Computed values

## monoclinic HfO2 (P21/c), Si on Hf's site next to Sn on Hf's site, charge +1, spin 1/2, about C1 symmetry, nucleus: O with 4 Hf at 2.14 to 2.31 Å, 2.48 Å from the atom with the most spin
DFT-HSE06 results
p-projected spin magnetization within the atom's PAW sphere: 0.038 electrons

## wurtzite AlN (P63mc), Zr on Al's site, charge -1, spin 1, about C3v symmetry, nucleus: N with 4 Al at 1.92 to 1.93 Å and 1 Zr at 2.66 Å, 2.66 Å from the atom with the most spin
DFT-HSE06 results
p-projected spin magnetization within the atom's PAW sphere: 0.006 electrons

## ordered Hf0.5Zr0.5O2 (Pc, No. 7), complex formed by a substitutional Al impurity at the Zr site and a substitutional N impurity at the O site, polar orthorhombic phase, Hf and Zr in alternate (001) planes, charge +1, spin 1/2, on the O site with 1 Hf and 2 Zr at a mean 2.11 Å, about C1 symmetry, nucleus: N with 1 O at 1.41 Å, 1 Al at 1.93 Å and 1 Hf at 2.34 Å, part of the defect and with the most spin
DFT-HSE06 results
p-projected spin magnetization within the atom's PAW sphere: 0.549 electrons

## cubic Y2O3 (Ia-3, No. 206), complex formed by H at an interstitial site and H at an interstitial site, charge -1, spin 1/2, about C3 symmetry, nucleus: O with 4 Y at 2.26 to 2.35 Å and 1 H at 2.40 Å, 2.4 Å from the atom with the most spin, mean of 3 alike
DFT-HSE06 results
remark: this charge is never the stable one
p-projected spin magnetization within the atom's PAW sphere: 0.068 electrons

## zircon-type HfSiO4, missing Si atom, charge +2, spin 2, about Cs symmetry, nucleus: O with 1 Si at 1.65 Å and 2 Hf at 2.15 to 2.25 Å, 2.59 Å from the atom with the most spin
DFT-HSE06 results
remark: a lower, rearranged state exists; the state is in doubt
p-projected spin magnetization within the atom's PAW sphere: 0.185 electrons

## monoclinic ZrO2 (P21/c), Ir on Zr's site, charge +3, spin 2, about C1 symmetry, nucleus: O with 1 Ir at 1.92 Å and 2 Zr at 2.15 to 2.16 Å, 1.92 Å from the atom with the most spin
DFT-HSE06 results
p-projected spin magnetization within the atom's PAW sphere: 0.110 electrons

## theta-Al2O3, complex formed by a substitutional F impurity at the O site and a substitutional F impurity at the O site, charge -1, spin 1/2, on the O site with 3 Al at a mean 1.83 Å and the O site with 3 Al at a mean 1.79 Å, about C1 symmetry, nucleus: O with 3 Al at 1.75 to 1.90 Å, 3.06 Å from the atom with the most spin
DFT-HSE06 results
p-projected spin magnetization within the atom's PAW sphere: 0.021 electrons

## Si2N2O (Cmc21, No. 36), complex formed by a substitutional C impurity at the N site and a substitutional P impurity at the Si site, charge +1, spin 1/2, about C1 symmetry, nucleus: O with 1 P at 1.56 Å and 1 Si at 1.69 Å, 2.63 Å from the atom with the most spin
DFT-HSE06 results
p-projected spin magnetization within the atom's PAW sphere: 0.023 electrons